Simulation summary

According to r²SCAN, MgTa2Rh3 [P4/mmm, no. 123] has an interband contribution to ε_2 at 0.5 eV of 113, an interband contribution to ε_2 at 0.75 eV of 48, an interband contribution to ε_2 at 1 eV of 33, an interband contribution to ε_2 at 1.25 eV of 23, an interband contribution to ε_2 at 1.5 eV of 24 and an interband contribution to ε_2 at 2 eV of 22.
At the r²SCAN level, MnAuAl2 [P4/mmm, no. 123] shows an interband contribution to ε_2 at 0.5 eV of 65, an interband contribution to ε_2 at 0.75 eV of 58, an interband contribution to ε_2 at 1 eV of 52, an interband contribution to ε_2 at 1.25 eV of 39, an interband contribution to ε_2 at 1.5 eV of 29 and an interband contribution to ε_2 at 2 eV of 24.
According to r²SCAN, RhPdGa2 [C2/m, no. 12] has an interband contribution to ε_2 at 0.5 eV of 68, an interband contribution to ε_2 at 0.75 eV of 32, an interband contribution to ε_2 at 1 eV of 21, an interband contribution to ε_2 at 1.25 eV of 18, an interband contribution to ε_2 at 1.5 eV of 20 and an interband contribution to ε_2 at 2 eV of 18.
At the r²SCAN level, YSc6Zr [P-6m2, no. 187] shows an interband contribution to ε_2 at 0.5 eV of 48, an interband contribution to ε_2 at 0.75 eV of 27, an interband contribution to ε_2 at 1 eV of 25, an interband contribution to ε_2 at 1.25 eV of 24, an interband contribution to ε_2 at 1.5 eV of 23 and an interband contribution to ε_2 at 2 eV of 21.